formula & system & functional & remark & result \\
\hline
hcp Ru (21-31) twin boundary, N segregant & most stable site, one solute atom per 0.93 nm² & r2SCAN meta-GGA & - & nearest Ru neighbour distance from the N solute 1.94 angstrom; N solute charge from Bader analysis -1.00 e; Voronoi polyhedral volume of the N solute atom 10.2 Å³ \\
N at the coincidence boundary between Ru (0001) and WC-prototype TaN (0001) terminated by Ta & most stable site, one solute atom per 1.01 nm², matched at 16:13 surface cells, rotated by 13.9°, TaN strained by 2.2% and 2.2% & r2SCAN meta-GGA & an idealized interface, with no sites tried inside the TaN & nearest Ru neighbour distance from the N solute 2.09 angstrom; nearest Ta neighbour distance from the N solute 2.17 angstrom; N solute charge from Bader analysis -1.46 e; Voronoi polyhedral volume of the N solute atom 10.4 Å³ \\